r2SCAN+rVV10 run on otherwise hydrogen-terminated diamond(110), reaction C2H4(g) → C2H4* (addition to dangling bonds; one C atom bonds to the bare site) at a bare C atom, a neighbouring C bears H, 1.07 nm² cell finished: length of the newly formed C-C bond in the product = 1.62 angstrom